transition-state theory on ωB97M-V//r2SCAN+rVV10 gives the reaction O-H* + HfCl4 → O-HfCl3* + HCl at a full inhibitor layer of ethanethiol (bound by EtSH + OH* → C2H5S* + H2O; 3.3 per nm²), less one molecule per cell, on a-HfO₂ (6.7 OH/nm²) (1.19 nm² cell, gas at 10 Pa) (remark: not checked against measurements; one patch of a glass that a learned potential made; with estimated vibrations) a log10 of the net rate per site in s⁻¹, ignoring competing reactions (150 °C) of -8.2, a log10 of the net rate per site in s⁻¹, ignoring competing reactions (250 °C) of -4.1 and a log10 of the net rate per site in s⁻¹, ignoring competing reactions (350 °C) of -1.4.

r2SCAN on HSE06 geometries gives substitutional N on the O site next to an O vacancy defect in rutile tin(IV) oxide (space group P4₂/mnm) (charge +2, spin 1/2, about C2v symmetry, nucleus: O with 3 Sn at 2.04 to 2.07 Å, 3.45 Å from the atom with the most spin, mean of 2 alike) (remark: in a test radical the isotropic part was over 25% off the all-electron value) an isotropic ¹⁷O hyperfine coupling a of 0.36 MHz and an axial ¹⁷O hyperfine coupling b (A∥ = a + 2b) of -0.81 MHz.

hybrid DFT (HSE06) gives an O vacancy with 2 N in place of 2 O beside it near the interface of amorphous Al2O3 on amorphous InGa3Zn2O8 (0.3 Å into the amorphous InGa3Zn2O8 from interface 1) (remark: one site in one model; the defect moves or rebonds away from this site; includes a wider rearrangement of the stack; this method missed its lab check) a transition level above valence band of amorphous InGa3Zn2O8 (+4/+3) of 1.89 eV.

r2SCAN+rVV10 predicts that rock salt Ga0.75Sc0.25N with Lu on 4.17% of the cation sites (stress-free, one quasi-random Ga34Sc12Lu2N48 cell) (remark: this method missed its lab check) has an energy relative to the wurtzite phase of 432.8 meV per formula unit.

hybrid DFT (HSE06) predicts that substitutional Ag on the Ga site in β-gallium sesquioxide (on the Ga site with 6 O neighbours at a mean 2.00 Å, net spin 2 μB at charge 0 and 1 μB at charge -1) (remark: the host also self-traps holes; such energies were too low in their lab check) has a vertical emission energy if radiative (hole capture at charge -1) of 1.32 eV and a vertical photoionization energy (hole release from charge 0) of 3.32 eV.

LAK on r2SCAN geometries predicts that a Ga atom (bonded to 5 O; 3.99 Å from the defect) at an O vacancy (charge 0; the missing O was bonded to 3 Ga; nearest metals Ga at 1.4 Å, Ga at 1.5 Å, Ga at 2.3 Å, Ga at 2.7 Å and Ga at 3.4 Å) in amorphous indium gallium oxide with an atomic In:Ga ratio of 1:5 (remark: such values missed their lab check; a learned potential made the glass; includes a lasting rearrangement of the glass) has a quadrupole coupling C_Q of ⁷¹Ga of -20.3 MHz.

ωB97M-V//ωB97X-D3(BJ) gives the gas-phase dissociation ZnMe(NiPr2)⁻ → ZnMe⁻ + NiPr2 (remark: not checked against measurements; the ion is at best metastable) a dissociation energy at 0 K of 1.86 eV.

optB86b-vdW gives a MoS₂/WS₂/MoS₂ trilayer with AbA BcB AbA stacking (bottom to top) (sites lettered from the bottom, anions in capitals, strained to a common lattice) (remark: not checked against measurements) a valence band maximum relative to the vacuum above of -5.437 eV and a conduction band minimum relative to the vacuum above of -4.365 eV.

PBEsol ΔSCF on r2SCAN+rVV10 geometries predicts that a surface Ru atom (bonded to 9 Ru, and to Cl of the adsorbate; level with the adsorbate-free surface's top heavy atom; one of 5 alike) beside reacted WOCl4 (split into Cl3OW (on Ru) and Cl (on Ru)) on pristine Ru(0001) (coverage 0.99 per nm²) (remark: its lab check passed, but had no case like this; other products may be lower) has a core-level Ru 3d5/2 binding energy (from the Fermi level, calibrated to one measured line) of 279.76 eV and a core-level Ru 3d5/2 binding-energy shift (relative to the substrate's own line) of -0.23 eV.

rev-vdW-DF2 predicts that Ag_6 on graphene (unreacted with the surface) (remark: the same calculation in r2SCAN+rVV10 missed its lab check) has an energy of the heaped or upright form less the flat-lying form of 0.20 eV.

r2SCAN+rVV10 + transition-state theory with a kT/h prefactor predicts that a C dangling bond (backed by three Si) near the interface of SiO2 on 4H-SiC(11-20) (0.8 Å into the 4H-SiC from interface 2, total charge 0, reaction: C• + H2 → C-H + H) (remark: one path at one site in one model; the same calculation in HSE06 missed its lab check) has a log10 of the zero-point-corrected forward rate per second (at 125 °C) of 2.7, a log10 of the zero-point-corrected forward rate per second (at 400 °C) of 7.1, a log10 of the zero-point-corrected reverse rate per second (at 125 °C) of 6.2 and a log10 of the zero-point-corrected reverse rate per second (at 400 °C) of 9.2.

B3LYP-D4/C-PCM predicts that the third transition state in the aqueous cleavage of the Si-O bond of Si-OH at a corner of the cage Si4O6, whose other corners bear H (a cluster model of SiO2) by HF (3 further explicit waters, etchant at 1 mol/L, associative path; at this point: Si-O forms) has a Si-O distance (bond to the leaving group) of 1.831 Å, a magnitude of the imaginary frequency of 78 cm-1, a Si-O distance (forming bond) of 2.951 Å and an angle between the forming bond and the bond to the leaving group of 81 degrees.

r2SCAN+rVV10 predicts that HfCl4 adsorbed on hydroxylated MgO(111), with 13.1 bridging OH per nm² (coverage 1.09 per nm², intact) has a net Bader charge on the adsorbate of -0.15 e and a vacuum level shift on adsorption of 3.97 eV.

HSE06-D3(BJ)//r2SCAN+rVV10 gives the reaction Ru(PhEt)(Et-chd) → Ru(PhEt)* + Et-chd (Ru(PhEt)(Et-chd) = (1-ethyl-1,4-cyclohexadiene)(ethylbenzene)ruthenium) at a full inhibitor layer of bis(dimethylamino)dimethylsilane (bound by SiMe2(NMe2)2 + H* → SiC4H12N* + C2H7N; 2.1 per nm²), less one molecule per cell, on a-SiO₂ (4.1 OH/nm²) (1.45 nm² cell) (remark: not checked against measurements; from a constrained structure, not a true saddle; one patch of a glass that a learned potential made; the constraint may raise the top; the products lie above the transition state; the reference layer relaxed to a lower form; the slab has a lower form) a transition-state energy (relative to the separated reactants) of 2.14 eV and a shift of the transition-state energy by the inhibitor (inhibited less uninhibited surface, each at its best site) of 1.78 eV.

r2SCAN-D4/SMD//B3LYP-D4 predicts that Si–O bond scission by water in the low-k SiOCH cluster model Si(CH₃)₂(OH)–OSi(OH)₃ under aqueous conditions (3 further explicit waters, in pure water, an alternative to the lowest path found, associative path) (remark: this method missed its lab check) has a Gibbs energy barrier at 25 °C (largest rise from the reactants or any minimum reached first) of 123.9 kJ/mol.

DFT-PBEsol gives Zn/Ta co-substituted wurtzite AlN with cation-site fractions of 8.33% Zn and 4.17% Ta (stress-free, one quasi-random Al42Zn4Ta2N48 cell) (remark: not checked against measurements) a lattice constant a of 3.139 Å and a lattice constant c of 5.017 Å.

ωB97M-V//ωB97X-D3(BJ) gives the gas-phase dissociative ionization e⁻ + InMe2(dmae) → InMe(dmae)⁺ + CH3 + 2 e⁻ (dmae: 2-dimethylaminoethoxo) (remark: not checked against measurements) a thermochemical threshold energy at 0 K of 8.27 eV.

r2SCAN+rVV10 gives the reaction Si-O + HF → Si-F + H-O of one molecule with one Si-O bond in SiOCN glass (H atomic fraction 11%, model stoichiometry Si₄₀O₄₀N₁₈C₁₀H₁₄) (at one 1.65 Å bond picked for a low transition state, with the attacked Si bonded to 1 O, 2 N and 1 C, and the leaving O to 2 Si at an angle of 121° to the bond, at the transition state) (remark: the glass is a bond-switching model; the highest of 2 saddles) an imaginary wavenumber with the rest of the glass held still of 492 cm-1, a distance from the attacked Si to the leaving O of 1.80 Å, a distance from the attacked Si to the molecule's F of 2.06 Å, a distance from the molecule's F to the transferred H of 1.22 Å and a distance from the leaving O to the transferred H of 1.16 Å.

DFT (r2SCAN) predicts that interstitial Mo in amorphous La₂O₃ (charge +1, Fermi level at mid-gap, mean over cells' lowest sites) (remark: not checked against measurements; a learned potential made the glass; charge or spin leaves the guest in some cells; the glass settled further in some cells) has a solution energy (against bulk Mo) of 2.31 eV and a solution energy (against a free Mo atom) of -3.31 eV.

r2SCAN + transition-state theory with r2SCAN vibrations predicts that the Al vacancy on Ca-terminated C15 Al2Ca(311) (ideal cut, lowest-energy termination) (remark: this method missed its lab check on pure metals' adatoms; this ideal face wouldn't be stable in equilibrium) has a log10 of the defect's own diffusion coefficient in cm²/s at 300 °C (along [0-11]) of -10.7, a log10 of the surface mass-transport diffusivity δD in cm³/s at 100 °C (along [0-11], stoichiometric crystal) of -27.1, a log10 of the surface mass-transport diffusivity δD in cm³/s at 300 °C (along [0-11], stoichiometric crystal) of -20.7 and a log10 of the surface mass-transport diffusivity δD in cm³/s at 400 °C (along [0-11], stoichiometric crystal) of -18.9.

HSE06-D3(BJ)//r2SCAN+rVV10 predicts that the reaction H* + H* → H2(g) (recombinative desorption) at two neighbouring rebonded atoms at a step's foot (Si-H and Si-H) on hydrogen-covered silicon (001)-2×1 surface containing rebonded SB steps (4.73 nm² cell) (remark: not checked against measurements) has a reaction energy (to the separated products) of 2.35 eV, a reaction energy (to the adsorbed products, before desorption) of 2.27 eV and a desorption energy of the gaseous product of 0.08 eV.

transition-state theory on RPBE//r2SCAN+rVV10 gives the etch step *TiCl + *Cl → TiCl2(g) (the Ti is an adatom, and takes Cl from the terrace) on Ti(0001) with 5.1 Cl/nm² on the terrace (1.19 nm² cell) (remark: not checked against measurements; its electronic state is in doubt; r2SCAN+rVV10's magnetism here may be an artefact; the products lie above the transition state; the saddle may be that of another motion) a log10 of the rate constant of crossing the barrier in s⁻¹ (25 °C) of 9.4, a log10 of the rate constant of crossing the barrier in s⁻¹ (250 °C) of 10.6 and a log10 of the rate constant of crossing the barrier in s⁻¹ (600 °C) of 11.3.

DFT (r2SCAN) gives an O atom (bonded to 2 Ga and 1 Zn; 2.93 Å from the defect) at interstitial H (charge -1; as H on metal; nearest metals Ga at 1.6 Å, Zn at 2.4 Å, Ga at 3.0 Å, Ga at 3.2 Å and Zn at 3.3 Å) in amorphous gallium zinc oxide with an atomic Ga:Zn ratio of 1:1 (remark: such values missed their lab check; a learned potential made the glass; usually not the lowest form at this charge) a quadrupole coupling C_Q of ¹⁷O of 5.01 MHz and a field-gradient asymmetry η of 0.46.

r2SCAN+rVV10//rev-vdW-DF2 predicts that CH₃N(CH)CH₂(a) → CH₃N(C)CH₂(a) + H(a) on the Mo(110) facet (remark: not checked against measurements) has a reaction energy (each species adsorbed separately) of -0.41 eV.